Simulation summary

Formula	Symmetry	System	Theory	Remark	Result
Ag₃Ti₃S₈	R3̄m	-	r2SCAN	-	mean density of states in a window of roughly ±0.4 eV centred on EF 0.314 states/eV per atom
CuAsSe₂	Pnma	atomically thin sheet, 1L	HSE12s+SOC	-	calculated direct band gap 0.471 eV
TiMo3	Fm-3m	-	revTPSS	-	calculated Eg 0.00 eV
Al₄Pd₂Sc₃	P6̄	-	r2SCAN	-	V/N 17.8 Å³/atom
ScLaP(100) surface	I4/mmm	6.3 Å thin film	HSE06	-	calculated Eg 0.00 eV
Ni₂NbTa₃Si₄	Cm	-	LDA	-	mean density of states in a window of roughly ±0.4 eV centred on EF 0.309 states/eV per atom
GaTi₃N(100) surface	P4/mbm	8.5 Å thin film	r²SCAN+SOC	doubtful: it includes the strain energy of another functional's geometry	surface energy γ 2.24 J/m²
Pb₂KRbI₆	R3	-	r2SCAN	-	lattice constant a 8.690 Å; c lattice constant 21.95 Å
Ni₂Pt₅CoFe₂	P2/m	neutral vacant Co site, 40-atom supercell	r2SCAN	-	mean density of states in a window of roughly ±0.4 eV centred on EF 0.738 states/eV per atom; spin polarization near the Fermi level -56.13 %; total magnetization of the cell 47.42 μ_B; largest local magnetic moment (spin contribution) 3.404 μ_B
ZnNi₅Sc₄	P4/mmm	-	PBEsol	-	V/N 14.5 Å³/atom
Au₅Pd₄	-	thin (100)-oriented layer, ≈8-Å-thick layer, film plane {110} in the underlying cubic frame	HSE12s+SOC	-	calculated Eg 0.00 eV
Ga₂In₂S₃Se	-	Ge at the Ga position (next to 1 In and 3 S) in a sheet, with 12.5% germanium	r2SCAN	doubtful	work function Φ 4.75 eV
ScMnFeCoC	Pmmm	-	PBEsol	-	mean density of states in a window of roughly ±0.4 eV centred on EF 0.904 states/eV per atom; spin polarization near the Fermi level -33.05 %; largest local magnetic moment (spin contribution) 1.522 μ_B; magnetocrystalline anisotropy per atom (positive favours an easy axis over an easy plane) -0.107 meV atom⁻¹; MAE density (easy axis if positive) -1.552 MJ/m³; orbital magnetic moment μL of the most magnetic species 0.031 μ_B
LaBaTe₂	P6₃/mmc	neutral vacant La site, 32-atom supercell	r2SCAN	-	mean density of states in a window of roughly ±0.4 eV centred on EF 0.417 states/eV per atom
Pb₂Ru	P4/mmm	-	PBEsol	-	V/N 23.7 Å³/atom
Mo₄TaTi(100) surface	Cmmm	6.7 Å thin film	r2SCAN	-	average nearest-neighbour interatomic distance 2.674 Å; height difference between the highest and lowest nuclei in the film 4.456 Å; smallest interatomic separation 2.619 Å
AlTi₃O(110) surface	Cmcm	5.8 Å thin film	HSEsol	-	mean density of states in a window of roughly ±0.2 eV centred on EF 0.548 states/eV per atom
GeO2	C2/m	(110) surface, 11.3 Å film	LDA	-	EA 5.69 eV
In₁₂La₃Mg	P4/mmm	Ba at the La position (site 1 of 2), 1 out of 6	r2SCAN	-	mean density of states in a window of roughly ±0.4 eV centred on EF 0.417 states/eV per atom
CuUBa₂O₆	I4/m	-	PBEsol	-	lattice constant a 5.697 Å; c lattice constant 8.963 Å; mass density 7.674 g/cm^3; average nearest-neighbour interatomic distance 2.161 Å; smallest interatomic separation 1.964 Å
AlGa₂AsSb₂	Pm	-	HSE12	-	calculated maximum bandgap in the neighbourhood of the Fermi energy 0.970 eV; calculated occupied-unoccupied gap 0.970 eV
ZnCaP(100) surface	C2/m	9.6 Å thin film	HSE06	doubtful: it includes the strain energy of another functional's geometry	surface energy γ 1.07 J/m²
IrLi₄O₅(110) surface	I4/m	9.4 Å thin film	r2SCAN	-	mean density of states in a window of roughly ±0.2 eV centred on EF 0.529 states/eV per atom
PtV₇(100) surface	I4/mmm	4.2 Å thin film	r2SCAN	-	average nearest-neighbour interatomic distance 2.420 Å; height difference between the highest and lowest nuclei in the film 2.053 Å; smallest interatomic separation 2.396 Å
Cu₄Y(001) surface	I4/mmm	6.7 Å thin film	PBEsol	-	mean density of states in a window of roughly ±0.2 eV centred on EF 0.426 states/eV per atom
YCuW2O8	P2/c	Ti substituting for Y, 1 in 4	PBEsol	-	total magnetization of the cell 1 μ_B; largest local magnetic moment (spin contribution) 0.509 μ_B
AlRu₄TaTi₂	R3m	Nb at the Ta position, 1 out of 4	r2SCAN	-	ΔE_sub 0.34 eV
WTa₃O₆	R3	vanadium at the Ta position (site 3 of 3), 1 out of 12	r2SCAN	-	lattice constant a 4.882 Å; c lattice constant 16.45 Å; ⟨dNN⟩ (dopant site, 6-fold coordination) 2.119 Å; atomic volume change ΔΩ/Ω0 0.547 %
Cu₅NiPt₂	Pbam	neutral Cu-on-Ni antisite, 32-atom supercell	r2SCAN	-	mean density of states in a window of roughly ±0.4 eV centred on EF 0.636 states/eV per atom
SnAgY	-	thin (101̄0)-oriented layer, roughly 8 Å in thickness, outermost Ag sites occupied by Cd	SOGGA	-	work function Φ 4.49 eV
Sn₂Cd₂PSb₃	C2	Pb at the Sn position, 1 out of 8	MS1	doubtful: it includes the strain energy of another functional's geometry	ΔE_sub 0.42 eV
AlCuCr	P4/nmm	Cd at the Al position, 1 out of 8	HSE06	-	ΔE_sub 1.57 eV